Calculated properties

Formula; System; Functional; Remark; Zn 1s binding energy shift in the initial-state approximation, relative to the Zn mean in the pristine film [eV]; Initial-state Zn 1s core-level shift (CLS) from the same atom's binding energy in the pristine structure [eV]
amorphous multicomponent oxide with In, Ga and Zn cations in a mole ratio of 1:3:6; "Zn atom (bonded to 4 O; 2.95 Å from the defect) at an O vacancy holding two H (charge 0; as two H on metals; the missing O was bonded to 3 In and 1 Zn; nearest metals Zn at 2.3 Å, In at 2.3 Å, In at 2.4 Å, In at 2.5 Å and In at 3.0 Å)"; r²SCAN; "not checked against measurements; a learned potential made the glass; with the core hole its sign may differ"; 0.15; 0.01
a-GaZnO (Ga:Zn = 1:5); "Zn atom (bonded to 4 O; 2.27 Å from the defect) at an O vacancy (charge +2; the missing O was bonded to 5 Zn; nearest metals Zn at 2.3 Å, Zn at 2.3 Å, Zn at 2.4 Å, Zn at 2.6 Å and Zn at 2.7 Å)"; r²SCAN; "not checked against measurements; a learned potential made the glass; includes a lasting rearrangement of the glass; without the cell's charged background, about 0.2 eV higher per unit of positive charge; with the core hole its sign may differ"; 0.40; 0.00